At the MACE-MPA-0+D3(BJ) (machine-learned potential) level, Ga₃InSe₃Te (P3m1, trigonal) shows a minimum optical phonon frequency ω_min at the Γ point (imaginary modes negative) of 21.33 cm⁻¹.